HSE06 on r²SCAN geometries run on low-density a-InGaZnO4 (ρ = 4.75 g/cm³), O atom (neighbours Ga at 1.81 Å (which has 4 O), Zn at 1.99 Å (4 O), In at 2.04 Å (3 O); 2.85 Å from the defect) at an O vacancy holding one H (charge 0; as H on metal; the missing O was bonded to 2 In and 1 Ga; nearest metals Ga at 1.7 Å, In at 1.9 Å, Ga at 3.3 Å, In at 3.4 Å and Zn at 3.7 Å) (remark: not checked against measurements; a learned potential made the glass; this form is never the stable one in HSE06) finished: ¹⁷O isotropic hyperfine coupling constant = -65.8 MHz, ¹⁷O HFC tensor principal value of least magnitude = -50.7 MHz, ¹⁷O hyperfine tensor eigenvalue of second-largest magnitude = -51.4 MHz, principal value of A(¹⁷O) with the largest magnitude = -95.2 MHz
HSE06 on r²SCAN geometries run on amorphous Ga-Zn-O with Ga:Zn = 1:1, O atom (neighbours Ga at 1.89 Å (which has 4 O), Ga at 1.91 Å (4 O), Zn at 1.99 Å (3 O), Zn at 2.18 Å (4 O); 3.34 Å from the defect) at an O vacancy (charge +1; the missing O was bonded to 2 Ga and 1 Zn; nearest metals Zn at 1.9 Å, Ga at 2.1 Å, Ga at 2.3 Å, Ga at 3.2 Å and Zn at 3.2 Å) (remark: not checked against measurements; a learned potential made the glass; it may ionize in a larger cell; this form is never the stable one in HSE06) finished: ¹⁷O isotropic hyperfine coupling constant = -97.0 MHz, ¹⁷O HFC tensor principal value of least magnitude = -90.0 MHz, ¹⁷O hyperfine tensor eigenvalue of second-largest magnitude = -90.0 MHz, principal value of A(¹⁷O) with the largest magnitude = -109 MHz
LAK on r²SCAN geometries run on a-InGaZnO (In:Ga:Zn = 4:1:1), O atom (neighbours Zn at 2.05 Å (which has 4 O), Zn at 2.08 Å (4 O), In at 2.17 Å (3 O), In at 2.22 Å (6 O); 3.12 Å from the defect) at an O vacancy (charge +1; the missing O was bonded to 2 In and 1 Ga; nearest metals In at 1.5 Å, Ga at 2.6 Å, In at 2.7 Å, Zn at 3.2 Å and In at 4.7 Å) (remark: not checked against measurements; a learned potential made the glass; this form is never the stable one in HSE06) finished: ¹⁷O isotropic hyperfine coupling constant = -49.1 MHz, ¹⁷O HFC tensor principal value of least magnitude = -37.9 MHz, ¹⁷O hyperfine tensor eigenvalue of second-largest magnitude = -38.3 MHz, principal value of A(¹⁷O) with the largest magnitude = -71.2 MHz